{"compound": "Mg2Zn3Ga4", "space_group": "Fmmm", "method": "GGA-PBEsol", "lowest zone-center optical phonon frequency (negative if imaginary) [1/cm]": 35.54}
{"compound": "ordered CdS0.2Se0.2Te0.6", "space_group": "R3m, no. 160", "method": "HSE06", "calculated energy gap [eV]": 1.00}